## AlB2N2P (No. 156), -1.5% biaxial strain in the (0001) plane
r2SCAN results
atomic volume: 9 Å^3/atom